First-principles data

According to DD-RSH-CAM, Re_Mo in 2H-MoS2 (space group No. 194) has a 0–0 transition energy for hole capture starting from charge state 0 of 0.93 eV, a reorganisation energy λ for hole capture by a centre of charge 0 of 0.19 eV, an average phonon energy for hole capture in charge state 0 of 24 meV, a lower bound on the Huang–Rhys factor S for hole capture in charge state 0 of 7.9, a classical nonradiative hole-trapping barrier (defect charge 0 before capture) of 0.70 eV and a PL peak position for radiative hole capture by the 0 charge state of 0.74 eV.
According to DFT-HSE06, Fe_i in h-BN (remark: a lower state may be missing; this method missed its lab check on levels) has a 0–0 transition energy for hole capture starting from charge state 0 of 3.37 eV, a reorganisation energy λ for hole capture by a centre of charge 0 of 0.41 eV, an average phonon energy for hole capture in charge state 0 of 124 meV, a lower bound on the Huang–Rhys factor S for hole capture in charge state 0 of 3.3, a classical nonradiative hole-trapping barrier (defect charge 0 before capture) of 5.33 eV and a PL peak position for radiative hole capture by the 0 charge state of 2.96 eV.
According to DD-RSH-CAM, H_O in rhombohedral LiNbO3 (space group No. 161) (remark: this method missed its lab check on levels) has a 0–0 transition energy for hole capture starting from charge state 0 of 4.99 eV, a reorganisation energy λ for hole capture by a centre of charge 0 of 1.19 eV, an average phonon energy for hole capture in charge state 0 of 90 meV, a lower bound on the Huang–Rhys factor S for hole capture in charge state 0 of 13.3, a classical nonradiative hole-trapping barrier (defect charge 0 before capture) of 3.02 eV and a PL peak position for radiative hole capture by the 0 charge state of 3.79 eV.
At the DFT-HSE06 level, Rh_Ga in ZnInGaO4 (space group No. 160) shows a zero-phonon transition energy for electron capture by the q = +1 defect of 1.99 eV, a relaxation energy E_rel (electron capture, initial charge +1) of 0.76 eV, an average phonon energy for electron capture in charge state +1 of 75 meV, a S (Huang–Rhys, lower bound) for e⁻ capture at q = +1 of 10.0, a classical electron capture barrier for charge state +1 of 0.50 eV and an emission peak energy for radiative electron capture in charge state +1 of 1.23 eV.
According to r²SCAN with HSE06 band edges, Ce_Ti in anatase (TiO2) (remark: the carriers may be the host's own; a charge may not be stable; not checked against measurements) has a zero-phonon transition energy for electron capture by the q = +2 defect of 2.73 eV, a relaxation energy E_rel (electron capture, initial charge +2) of 2.82 eV, an average phonon energy for electron capture in charge state +2 of 19 meV, a S (Huang–Rhys, lower bound) for e⁻ capture at q = +2 of 149.5 and a classical electron capture barrier for charge state +2 of 0.00 eV.
At the DD-RSH-CAM level, Sc on C's site in C (space group Fd-3m) (remark: this method missed its lab check on levels) shows a zero-phonon transition energy for electron capture by the q = 0 defect of 3.35 eV, a relaxation energy E_rel (electron capture, initial charge 0) of 0.34 eV, an average phonon energy for electron capture in charge state 0 of 83 meV, a classical electron capture barrier for charge state 0 of 6.58 eV, an emission peak energy for radiative electron capture in charge state 0 of 3.00 eV and a free-to-bound emission linewidth at 300 K (electron capture in charge state 0) of 0.41 eV.
At the DFT-HSE06 level, Ta_i in α-Al2O3 (remark: a lower state may be missing; the guest may have taken a host atom's site; this method missed its lab check on levels) shows a 0–0 transition energy for hole capture starting from charge state +3 of 4.29 eV, a reorganisation energy λ for hole capture by a centre of charge +3 of 2.08 eV, a PL peak position for radiative hole capture by the +3 charge state of 2.21 eV and a PL band width W(300 K) for hole capture by the +3 state of 0.91 eV.
At the r²SCAN with HSE06 band edges level, C_i in GaAl7N8 (space group No. 8) (atomically ordered alloy) (remark: a lower state may be missing) shows a 0–0 transition energy for hole capture starting from charge state 0 of 2.97 eV, a reorganisation energy λ for hole capture by a centre of charge 0 of 1.16 eV and a PL band width W(300 K) for hole capture by the 0 state of 0.78 eV.
According to DFT-HSE06, Pd_Zr in monoclinic ZrO2 (remark: a charge may not be stable) has a zero-phonon transition energy for electron capture by the q = -1 defect of 2.90 eV, a relaxation energy E_rel (electron capture, initial charge -1) of 1.89 eV, an average phonon energy for electron capture in charge state -1 of 44 meV, a classical electron capture barrier for charge state -1 of 0.14 eV, an emission peak energy for radiative electron capture in charge state -1 of 1.01 eV and a free-to-bound emission linewidth at 300 K (electron capture in charge state -1) of 0.82 eV.
At the DD-RSH-CAM level, N_i in low quartz (SiO2) (remark: a lower state may be missing; this method missed its lab check on levels) shows a zero-phonon transition energy for electron capture by the q = +1 defect of 6.78 eV, a relaxation energy E_rel (electron capture, initial charge +1) of 1.88 eV, an average phonon energy for electron capture in charge state +1 of 153 meV, a S (Huang–Rhys, lower bound) for e⁻ capture at q = +1 of 12.3, a classical electron capture barrier for charge state +1 of 3.20 eV and an emission peak energy for radiative electron capture in charge state +1 of 4.90 eV.
At the DFT-HSE06 level, Cl_C in 4H-SiC (lattice site of multiplicity 2 and Wyckoff letter b, bonded to 4 Si, bond lengths averaging 1.88 Å) shows a 0–0 transition energy for hole capture starting from charge state +2 of 1.81 eV, a reorganisation energy λ for hole capture by a centre of charge +2 of 0.44 eV, an average phonon energy for hole capture in charge state +2 of 71 meV, a lower bound on the Huang–Rhys factor S for hole capture in charge state +2 of 6.2, a classical nonradiative hole-trapping barrier (defect charge +2 before capture) of 1.05 eV and a PL peak position for radiative hole capture by the +2 charge state of 1.36 eV.
According to DD-RSH-CAM, Na_Y in cubic Y2O3 (space group No. 206) (lattice site of multiplicity 8 and Wyckoff letter a, bonded to 6 O, bond lengths averaging 2.28 Å) has a zero-phonon transition energy for electron capture by the q = -1 defect of 4.62 eV, a relaxation energy E_rel (electron capture, initial charge -1) of 1.46 eV, an average phonon energy for electron capture in charge state -1 of 48 meV, a S (Huang–Rhys, lower bound) for e⁻ capture at q = -1 of 30.4, a classical electron capture barrier for charge state -1 of 1.71 eV and an emission peak energy for radiative electron capture in charge state -1 of 3.16 eV.
According to DD-RSH-CAM, B_Se in 2H-WSe2 (space group No. 194) has a zero-phonon transition energy for electron capture by the q = 0 defect of 1.24 eV, a relaxation energy E_rel (electron capture, initial charge 0) of 0.09 eV, an average phonon energy for electron capture in charge state 0 of 50 meV, a S (Huang–Rhys, lower bound) for e⁻ capture at q = 0 of 1.9, a classical electron capture barrier for charge state 0 of 3.53 eV and an emission peak energy for radiative electron capture in charge state 0 of 1.14 eV.
At the DFT-HSE06 level, Ga on W's site in 2H-WS2 (space group P63/mmc) (remark: a lower state may be missing; not checked against measurements) shows a zero-phonon transition energy for electron capture by the q = 0 defect of 1.14 eV, a relaxation energy E_rel (electron capture, initial charge 0) of 0.07 eV, an emission peak energy for radiative electron capture in charge state 0 of 1.07 eV and a free-to-bound emission linewidth at 300 K (electron capture in charge state 0) of 0.14 eV.
According to DD-RSH-CAM, Pt_Si in β-Si3N4 has a 0–0 transition energy for hole capture starting from charge state -2 of 3.69 eV, a reorganisation energy λ for hole capture by a centre of charge -2 of 0.76 eV, an average phonon energy for hole capture in charge state -2 of 89 meV, a classical nonradiative hole-trapping barrier (defect charge -2 before capture) of 2.84 eV, a PL peak position for radiative hole capture by the -2 charge state of 2.93 eV and a PL band width W(300 K) for hole capture by the -2 state of 0.63 eV.
According to r²SCAN with HSE06 band edges, Ni_i in sinoite (Si2ON2) (remark: a lower state may be missing) has a 0–0 transition energy for hole capture starting from charge state 0 of 3.77 eV, a reorganisation energy λ for hole capture by a centre of charge 0 of 1.95 eV, an average phonon energy for hole capture in charge state 0 of 53 meV, a lower bound on the Huang–Rhys factor S for hole capture in charge state 0 of 37.0, a classical nonradiative hole-trapping barrier (defect charge 0 before capture) of 0.42 eV and a PL band width W(300 K) for hole capture by the 0 state of 0.86 eV.